Simulation summary

shorted FeCAP made of (001)-oriented Pca21 Hf₀.₅Zr₀.₅O₂ and Mo(110) electrodes, 8 cation planes thick, ordered alloy, bcc Mo strained to fit the film, abrupt single-domain model, polarization counted from cubic fluorite, with 1/2 H added for each outermost cation at its top interface, polarized away from the top interface, at the interface that the polarization points away from / r2SCAN+rVV10 (remark: not checked against measurements) / area-normalised count of contacts from film hydrogen to electrode molybdenum 10.1 per nm² / shortest contact distance between film H and electrode Mo atoms 1.85 Å / mean interfacial bond length between film H and electrode Mo 1.99 Å / area-normalised count of contacts from film oxygen to electrode molybdenum 18.9 per nm² / shortest contact distance between film O and electrode Mo atoms 2.08 Å / mean interfacial bond length between film O and electrode Mo 2.20 Å